trigonal SbTe2 [P-3m1, #164], V(Sb) (q = 0), simulation box of 27 atoms by PBEsol → mean density of states in a window of roughly ±0.4 eV centred on EF 0.659 states/eV per atom
tetragonal Pd2CaGe2 [I4/mmm, #139], Pb(Ge), sublattice concentration 1/10 by SCAN → mean density of states in a window of roughly ±0.4 eV centred on EF 0.431 states/eV per atom